First-principles data

formula & space group & system & theory & remark & result & measured \\
\hline
BeSiAs2 & P-6m2 & - & rev-vdW-DF2 & doubtful & mean nearest-neighbor separation 2.388 Å; lattice parameter a 4.136 Å; unit-cell parameter c 4.850 Å; mean distance between the arsenic site and the 3 closest atoms 2.388 Å & - \\
Sb2S3 & - & sheet, +2% uniaxial strain in its plane, at right angles to a shortest lattice vector, other dimensions held & r²SCAN & doubtful: the k-points may have missed a band edge, or a crossing of bands & hole conductivity effective mass (directional harmonic mean) 1.492 m0 & - \\
wurtzite AsGa & - & - & LDA & - & θD^el 340.3 K & AsGa (F-43m): Debye temperature = 360 K (effective value at 300 K) \\
rhombohedral MgNiO6Ti2 & R3 & - & SevenNet-l3i5+D3(BJ) (machine-learned potential) & - & minimum optical phonon frequency ω_min at the Γ point (imaginary modes negative) 190.1 cm⁻¹ & - \\
PtTe2 & P-3m1 & - & LDA & - & N(E) within ~0.2 eV of EF 0.426 states/eV per atom; mean carrier speed at the Fermi energy 6.070 10⁵ m/s & - \\
WMo3Te8 & Pmm2 & - & rev-vdW-DF2 & doubtful & average electron effective mass 0.49 m0 & - \\
rhombohedral IMgNZn & R3m & - & SCAN & doubtful: it includes the strain energy of another functional's geometry & ΔEf -0.4 eV/atom & - \\
Bi2CdTe4 & - & isolated sheet & HSE & - & valence band maximum below the vacuum level 5.6 eV & - \\
cubic Ba2O6SnTi & Fm-3m & pressure: 6 GPa & optB88-vdW & - & volume 13 Å³/atom & - \\
rhombohedral ordered Sn0.2Si0.3Ge0.5 & R3m & uniaxially strained by +1.5% along [0001] & GGA-PBE & - & unit-cell parameter c 51.52 Å; crystal density 4.495 g/cc; mean nearest-neighbor separation 2.488 Å; shortest Sn nearest-neighbour distance 2.605 Å; d_max from Sn to its first coordination shell 2.708 Å; mean lateral strain ε_lat -0.287 % & - \\
tetragonal O6RuSr2Ti & P4/mmm & - & MACE-MPA-0 (machine-learned potential) & - & volume 12 Å³/atom & - \\
cubic ordered CdSe0.25S0.75 & P-43m & - & PET-OMat-S (machine-learned potential) & - & volume 27 Å³/atom & - \\
hexagonal AgIn & P-6m2 & uniaxially strained by +1% along [11-20] & SevenNet-0 (machine-learned potential) & - & E_strain 0.018 meV/atom; longitudinal stress in uniaxial tension (+) or compression (−) 0.024 GPa & - \\
hexagonal CSn & P6_3/mmc & - & PET-OMAD-S+D3(BJ) (machine-learned potential) & - & volume 21 Å³/atom & - \\
hexagonal AlC4SiTa6 & P-6m2 & - & GGA-PBEsol & - & volume 13 Å³/atom & - \\
orthorhombic Mn2Ni5Pt & Pmmm & - & GGA-PBEsol & - & crystal density 10.86 g/cc; mean nearest-neighbor separation 2.489 Å; lattice parameter a 3.577 Å; cell parameter along the b axis 3.590 Å; unit-cell parameter c 7.128 Å; mean distance between the platinum site and the 12 closest atoms 2.563 Å & - \\
trigonal SSeSn & P3m1 & - & HSE & - & theoretical minimum direct band gap 1.592 eV & - \\
Fe2GaN3 & Imm2 & - & SevenNet-0 (machine-learned potential) & - & volume 10 Å³/atom & - \\
hexagonal ordered W0.5Mo0.5Te2 & P-6m2 & - & LDA & doubtful: it includes the strain energy of another functional's geometry & energy difference ΔE with respect to the P-3m1 ordered configuration 0.793 meV/atom & - \\
VRe3 & Cmmm & - & GGA-PBEsol & - & crystal density 17.80 g/cc; mean nearest-neighbor separation 2.587 Å; lattice parameter a 3.021 Å; cell parameter along the b axis 4.380 Å; unit-cell parameter c 8.595 Å; average Re-site bond length (first coordination sphere) 2.787 Å & - \\
rhombohedral MgP2Ru & R3m & - & LDA & - & ΔEf 0.0 eV/atom & - \\
rhombohedral Cr3GeN & R-3m & - & GGA-PBE & - & N(E) within ~0.4 eV of EF 0.950 states/eV per atom; largest atomic spin magnetic moment 1.211 Bohr magnetons & - \\
ScTi4TaGa8 & C2/m & -3% uniaxial strain along [001] & LAK & - & N(E) within ~0.4 eV of EF 0.583 states/eV per atom & - \\
trigonal F6GaLiNi & P-31c & - & PBE+U & - & magnetic moment 0.2 μ_B/atom & - \\